Calculated properties

Sn2Pd6Sb (P-62m, No. 189) by r2SCAN → B_0 140 GPa
LuCu4Ag (F-43m) by r2SCAN → B_0 126 GPa
MnNiAs (P-62m) by r2SCAN → B_0 118 GPa
TiNdGe (P4/nmm, No. 129) by PBE → B_0 73 GPa